Calculated properties

Compound	Space group	System	Functional	Remark	Result
surface-hydroxylated m-HfO2(-111) (2.3 OH_t and 2.3 OH_br per nm²)	-	O atom (bonded to C and Ti; one of 2 alike) of intact adsorbed Ti(OiPr)4, coverage 0.57 per nm²	HSE06 ΔSCF on r²SCAN+rVV10 geometries	its lab check passed, but had no case like this	binding energy Eb of the oxygen 1s level with respect to the vacuum level of the surface without adsorbates (calibrated to one measured line) 535.98 eV; O 1s core-level shift with respect to the substrate line 0.79 eV
β-Si3N4(10-10) with 4.5 NH2 and 4.5 NH per nm², after adsorbing 4.5 HCl per nm²	-	1.32 nm² cell	r²SCAN+rVV10	-	⟨q_Bader⟩ before modification, lifted surface N bonded to 2 added H -1.57 e; final mean Bader charge on lifted surface N with 2 bonds to added H -1.13 e
reaction SiH3CH3* → CH3* + SiH3* on Si-terminated C54-TiSi2(111) precovered with 10.3 CH3 per nm²	-	1.36 nm² cell	harmonic transition-state theory on r²SCAN+rVV10//rev-vdW-DF2	the same calculation in rev-vdW-DF2 missed its lab check on clean surfaces' barriers; the surface itself rearranges; the layer rearranges into a lower form than its reference; the layer has a lower arrangement that the search missed; counts from the reactant's rearranged layer; may include a further rebuilding of the surface; the barrier may be too low, as DFT didn't follow the whole path	log10 k_fwd (s⁻¹) at 200 °C -19.6; log10 k_fwd (s⁻¹) at 300 °C -14.0; log10 k_fwd (s⁻¹) at 400 °C -10.0
polar Pca2₁ phase of Hf0.75Zr0.25O2 with 3.12 cat.% Ti	-	stress-free, one quasi-random Hf23Zr8TiO64 cell, uniform polarization reversal with oxygen crossing the cation planes, through Pbcm	LDA	the same calculation in r2SCAN+rVV10 missed its lab check; real films switch at far lower fields	intrinsic coercive field from the maximum slope of the switching path, forward 16.7 MV/cm; Ec (intrinsic, max. path slope, backward) 16.8 MV/cm
bond scission in RhCl(PF3)2* to give RhCl(PF3)* and PF3* on Rh(111) with a pre-existing CO adlayer of density 7.6 nm⁻²	-	1.57 nm² cell	optB88-vdW//rev-vdW-DF2	the same calculation in rev-vdW-DF2 missed its lab check on clean surfaces' barriers; the barrier may be too high, as the path starts above the reactants' lowest state; an earlier saddle may be higher	ETS − EIS, with the adsorbed reactant as initial state 0.52 eV; apparent activation energy relative to the gas-phase reactant -2.27 eV; ΔEa,app (covered − clean), with gas-phase reference states 1.00 eV
interstitial hydrogen near the GeO2/Ge(110) heterointerface	-	0.9 Å into the amorphous GeO2 from interface 2, bonded to 1 O at charge +1, bonded to 1 O at charge -1	HSE	one site in one model; a metastable level; includes a wider rearrangement of the stack; the H stays a proton, with its electrons on the stack's own atoms; this method missed its lab check	0/-1 CTL with respect to the VBM of Ge 0.37 eV; thermodynamic transition level (0/-1), energy below the conduction band minimum of Ge 0.29 eV; Fermi level above the amorphous GeO2 VBM at which charge states 0 and -1 have equal formation energy 3.76 eV; (0/-1) charge transition level below the CBM of amorphous GeO2 1.42 eV
bare monoclinic ZrO2(-111)	-	N atom (bonded to 2 C and Hf) of intact adsorbed HfCp(NMe2)3, coverage 0.75 per nm²	PBEsol ΔSCF on r²SCAN+rVV10 geometries	not checked against measurements	core-level N 1s binding-energy shift relative to N bonded to 2 C and Hf in gaseous HfCp(NMe2)3, a mean over 3 such atoms -0.36 eV
aqueous cleavage of the Si-N bond of Si(NHSiH3)(NH2)2-NH2 (a cluster model of silicon nitride) by the HO2⁻ anion with its O-O bond intact	-	3 further explicit waters, etchant at 1 mol/L, associative path	ωB97M-V/SMD//B3LYP-D4	this method missed its lab check; ωB97M-V's Si-N barriers are far below those from measured etch rates	gas-phase electronic contribution to ΔG‡ at 25 °C -73.1 kJ mol⁻¹; continuum solvation contribution to the Gibbs energy of activation at 25 °C 50.5 kJ mol⁻¹; ZPE part of the Gibbs barrier (25 °C) 9.3 kJ mol⁻¹; thermal enthalpy contribution to ΔG‡ at 25 °C -0.8 kJ mol⁻¹; ΔG‡ − ΔH‡ at 25 °C (entropic term, −TΔS‡) 53.0 kJ mol⁻¹
otherwise H-covered diamond(001)-2×1	-	reaction B(CH3)3(g) → B(CH3)2* + CH3* (dissociative adsorption) at the two atoms of one dimer (bare C and bare C), 1.01 nm² cell	transition-state theory on r²SCAN+rVV10	this method missed its lab check on barriers	base-10 logarithm of the per-site rate (s⁻¹, per free site) of barrier crossing from the gas at 1 Torr and 700 °C -2.6; base-10 logarithm of the per-site rate (s⁻¹, per free site) of barrier crossing from the gas at 1 Torr and 900 °C -2.3; base-10 logarithm of the per-site rate (s⁻¹, per free site) of barrier crossing from the gas at 1 Torr and 1100 °C -2.0; log10 of the rate coefficient in s⁻¹ for crossing the barrier out of the adsorbed state at 700 °C 6.8; log10 of the rate coefficient in s⁻¹ for crossing the barrier out of the adsorbed state at 900 °C 7.4
the aqueous cleavage of the Si-N bond of Si(NHSiH3)F2-NHSiH3 (a cluster model of silicon nitride) by F⁻ with NH4⁺	-	3 further explicit waters, etchant at 1 mol/L, its parts already together, associative path	LC-ωPBE-D3(BJ)/SMD//B3LYP-D4	this method missed its lab check	ΔG(separated reactants → reactant complex) at 25 °C 23.3 kJ mol⁻¹; Gibbs energy of activation Δ‡G for TS1 measured from the isolated reactants (formation of the Si-F bond, 25 °C) 31.2 kJ mol⁻¹; Gibbs free energy of the first intermediate (adduct) relative to the separated reactants at 25 °C -5.7 kJ mol⁻¹; Gibbs energy ΔG of transition state 2 (transfer of hydrogen) relative to the infinitely separated reactants at 25 °C 23.8 kJ mol⁻¹; second-intermediate free energy referenced to the free reactants (adduct, 25 °C) 15.0 kJ mol⁻¹; G(TS3, Si-O forming) − G(separated reactants) at 25 °C 47.5 kJ mol⁻¹
ZrSi2	Cmcm	interstitial chlorine (Cl_i), another low site, Cl takes a site of Si and pushes that atom out, Cl next to 2 Zr and 7 Si, host Si displaced off the lattice sites, 0.58 Å from the nearest ideal Si site	r²SCAN	not checked against measurements	E − E_ref (no ZPE, ref. = most stable site in r2SCAN, with Cl adjacent to 2 Zr + 7 Si and host Si moved off-lattice) 0.03 eV
a-Al2O3 with F (reconstructed)	-	one impact of a neutral 25 eV Ar atom, incident along the normal, aimed at a point 0.1 Å from the highest Al atom, on a line that passes 0.84 Å from F 1.3 Å above the top and 0.10 Å from Al at the top, slab at 0 K, depths below the host's highest atom, negative above it	r²SCAN molecular dynamics	one trajectory, not a mean; a learned potential made the glass	depth of the incident particle at 63.4 fs -1.21 angstrom; depth of the incident particle at 91.9 fs -1.49 angstrom; depth of the incident particle at 120.9 fs -1.96 angstrom; depth of the incident particle at 146 fs -2.41 angstrom; depth of the incident particle at 173.7 fs -2.91 angstrom
V_O + 2 F near the a-SiO2/a-InGaZnO4 interface	-	6.3 Å into the amorphous InGaZnO4 from interface 2	r²SCAN	one site in one model; an unsure charge correction; a lower structure may be missing; its depth differs with its charge; not checked against measurements	energy change on passivation, atoms exchanged with F2 molecules, Fermi level at midgap of amorphous InGaZnO4 (negative if exothermic) -5.61 eV; passivation energy from 2 HF with H2 as by-product, negative when exothermic, Fermi level mid-gap in amorphous InGaZnO4 0.03 eV
strontium-doped monoclinic Hf0.5Zr0.5O2, S.G. P21/c, 3.12% cation-site doping, O-site vacancies 1.56% compensating and 1.56% uncompensated	-	stress-free, one quasi-random Zr16Hf15SrO62 cell	r²SCAN+rVV10	not checked against measurements	energy relative to the polar orthorhombic Pca2_1 phase -22.3 meV per formula unit
gas-phase Rh(hfac)(CO)2 + N2H4 ⟶ Rh(NH2NH)(CO)2 + Hhfac	-	Hhfac: hexafluoroacetylacetone (enol), hfac: hexafluoroacetylacetonate	ωB97M-V//ωB97X-D3(BJ)	this method missed its lab check on activation energies; DFT didn't confirm the whole path	singlet TS enthalpy at 298 K with respect to the isolated reactants (step 1 of 2) 21.6 kJ mol⁻¹
tetragonal SrTiO3(001) with SrO termination, initially bare, after uptake of 5.0 HCl/nm²	-	reaction HCl(g) → HCl(surface, split or whole), 1.21 nm² cell	RPBE//r²SCAN+rVV10	not checked against measurements; a rebuilt layer, which a real surface needn't reach	ΔEr averaged over coverage from 0 to this value -1.77 eV; average ΔE of reaction over the coverage range from 2.5 per nm² to the present coverage -1.56 eV
Q³ α-cristobalite SiO2(101) surface (4.9 SiOH nm⁻²)	-	band of the bend of OH bonded to Si (mixed with the Si-O stretch of OH bonded to Si; 3 modes per cell) at the reacting site after the step O-HfCl3* + O → O-HfOCl2* + Cl (earlier: HfCl4 binds at O-H and loses Cl as HCl), 1.6 nm² cell	r²SCAN+rVV10	the product may have lower forms	portion of the band attributable to the stated motion 62 %
amorphous Ga-Zn oxide (Ga:Zn = 1:1)	-	O atom (bonded to 2 Ga and 1 Zn; 1.59 Å from the defect) at interstitial H (charge -1; as a hydroxyl; nearest metals Ga at 2.4 Å, Zn at 2.5 Å, Zn at 2.5 Å, Ga at 2.8 Å and Ga at 3.0 Å)	LAK on r²SCAN geometries	such values missed their lab check; a learned potential made the glass; metals trap two of the electrons	¹⁷O C_Q 3.28 MHz
R3m-phase InGaZnO4 doped on the Zn site at Sn/(Sn + Zn) = 25 at.% (3.1×10²¹ Sn atoms/cm³)	-	crystal with Ga and Zn in separate layers, periodic array of neutral dopants, at the undoped r2SCAN lattice, site symmetry m, no spin-orbit coupling	LAK on r²SCAN geometries	not checked against measurements; the host is distorted throughout the cell; another form is close in energy, and other methods may prefer it	EV(doped) − EV(undoped) with the host cores aligned -0.329 eV; Bloch character retained by the valence band edge 54 %; Sn share of the VB edge 0.7 %
gas-phase insertion Ru(CH3)Cp(CO)2 + SiF2 → Ru(SiF2CH3)Cp(CO)2	-	-	r²SCAN-D4 on a saddle from the learned potential OrbMol-v2	not checked against measurements; DFT didn't confirm this saddle	zero-point-exclusive TS energy relative to the reactants at infinite separation (S = 0 path, elementary step 2 of 2) 7.3 kJ mol⁻¹
polar orthorhombic (Pca21) HfO2 with Ba on 6.25% of the cation sites and Nb on 12.5% of the cation sites	-	stress-free, one quasi-random Hf26Nb4Ba2O64 cell, single domain, axis 1 the long one and 3 along the polarization as counted from fluorite	r²SCAN+rVV10	not checked against measurements	piezoelectric constant e33 -1.40 C m⁻²; piezoelectric constant e31 -2.29 C m⁻²; piezoelectric constant e32 -2.13 C m⁻²; piezoelectric constant e15 -0.38 C m⁻²; piezoelectric constant e24 0.56 C m⁻²
Be on W's site in amorphous W4N	-	mean over sites	RPBE on r²SCAN geometries	not checked against measurements; a learned potential made the glass; sites were chosen for an easy hop of the host's atom	E_bind to an adjacent W vacancy (> 0 for attraction) -0.18 eV; migration barrier into a neighboring W vacancy 0.46 eV; ΔQ relative to W self-diffusion (ΔEm − Eb, vacancy mechanism, Eb > 0 for attraction) -0.10 eV
Zn substituting for Al at the Σ3 (111)[1-10] symmetric tilt grain boundary in CsCl-type NiAl	-	most stable site, one solute atom per 0.57 nm²	r²SCAN	-	shortest Zn-Ni distance from the solute 2.37 angstrom; shortest Zn-Al distance from the solute 2.80 angstrom; Bader charge of the zinc solute 0.13 e; zinc solute atomic volume from Voronoi analysis 11.8 Å^3
GaP	-	gold on the gallium site (AuGa), charge -1, spin 1/2, about Cs symmetry, nucleus: P with 3 Ga at 2.31 to 2.35 Å and 1 Au at 2.40 Å, 3.85 Å from the atom with the most spin, mean of 2 alike	r²SCAN on HSE06 geometries	-	net spin within the atom's Voronoi cell 0.082 electrons